## cubic SrTiO<sub>3</sub>, Na<sub>Ti</sub> defect
DD-RSH-CAM results
displacement of the Na atom from the lattice site (charge +1): 0.18 Å